Calculated properties

Crystal  Space group  Method  Remark  Enthalpy of formation [eV/atom]
monoclinic NbV5N3  Cm  PET-OMat-S (machine-learned potential)  -  -0.95
tetragonal Ti2NiH2  I4/mmm  rev-vdW-DF2  -  -0.43
tetragonal K2HgTe2  I4/mmm  MACE-MPA-0 (machine-learned potential)  doubtful: it relaxed to a cell whose proportions differ from the given one's by over 8%  -0.76
BaSnN2  P4/nmm  SevenNet-0 (machine-learned potential)  -  -0.26
monoclinic ordered In2S2.5Te0.5  C2/m  DFT-LDA  doubtful: it includes the strain energy of another functional's geometry  -0.44
TiTe4  P4/mcc  BEEF-vdW  -  -0.38
tetragonal ordered ZnS0.75Te0.25  I-42m  MACE-MPA-0+D3(BJ) (machine-learned potential)  -  -0.71
monoclinic InAlGa2S6  Cm  rMS-RPBEl  -  -0.62